Simulation summary

| Formula | Symmetry | System | Method | Remark | Conduction-band effective mass [m_e] |
|---|---|---|---|---|---|
| Hf2TiGeO8 | No. 3 | under uniaxial strain of +0.75% in the [001] direction | DFT-PBEsol | doubtful | 1.13 |
| Mg2Cd2ZnHgTe6 | No. 5 | +1% biaxial strain parallel to (100), zero out-of-plane strain | PBE+D3(BJ) | - | 0.07 |